Simulation summary

TiNi5 (Cmmm) | PET-OMat-S (machine-learned potential) | G_VRH: 82.31 GPa | polycrystalline Young's modulus (Hill): 216.2 GPa | isotropic Poisson ratio (VRH): 0.313 | polycrystalline longitudinal sound velocity: 6.037 km s⁻¹ | aggregate shear-wave velocity V_S: 3.149 km s⁻¹ | Debye temperature Θ_D from the average sound velocity: 466.3 K
Mg2C (Fm-3m), +2.25% biaxial strain in the (110) plane, other dimensions held | AK13 | ε_∞ (isotropic average): 8.279 | orientationally averaged refractive index in the long-wavelength limit: 2.877
Pb3Zn2Se5 (R3m), biaxially strained by +2% in the (0001) plane | DD-RSH-CAM | calculated smallest valence-to-conduction band gap at the same k-point: 1.315 eV
YSc3Hf4Ag4 (Cm) | PET-MAD-S 1.6 (machine-learned potential) | aggregate shear-wave velocity V_S: 1.827 km s⁻¹ | Debye temperature Θ_D from the average sound velocity: 220.0 K
GaAlSb2 (R3m) | HSE12s | calculated smallest valence-to-conduction band gap at the same k-point: 1.267 eV
Sc3Te2Se (P-3m1) | DFT-LDA | bulk modulus B: 81 GPa
LiHf2Ti (P4/mmm) | r2SCAN meta-GGA | ΔH_f: 0.18 eV atom⁻¹
vanadium monoselenide (P63/mmc), [0001] axis strained uniaxially by +2% | BLYP (remark: not the ground state) | lowest zone-center optical phonon frequency (negative if imaginary): 120.2 cm^-1
Sr2RuInO6 (Fm-3m) | DFT (PBEsol) (remark: not the ground state; doubtful: the gap is so narrow that the bands may be inverted) | hole effective mass (harmonic mean over directions): 1.700 mₑ
AgIrCuAl3 (P2/m) | DFT (PBEsol) | average distance from the Ag site to its 10 nearest neighbors: 2.685 Å
TiZrIn (I4mm) | r2SCAN meta-GGA | V/N: 20.7 Å³ per atom
Mn3Co4Si (I4/mmm) | DFT-LDA | average DOS within approximately ±0.2 eV of the Fermi level: 0.624 states/eV per atom | electron spin polarization in an energy window around E_F: 89.83 % | largest local spin magnetic moment μ_spin: 2.699 μ_B
CrCo2Zn (Fm-3m) | DFT (PBEsol) | c12: 220.6 GPa | c44: 133.8 GPa | largest local spin magnetic moment μ_spin: 0.928 μ_B | isotropic Poisson ratio (VRH): 0.381
CaNi2Cd (R-3m) | MACE-MPA-0 (machine-learned potential) | V/N: 20.2 Å³ per atom
BaY3Pd (Pm-3m) | DFT-LDA | ΔH_f: -0.19 eV atom⁻¹
SbS2 (C2/m) | PET-MAD-S 1.6+D3(BJ) (machine-learned potential) | frequency of the highest optical mode at Γ in the computed cell: 466.6 cm^-1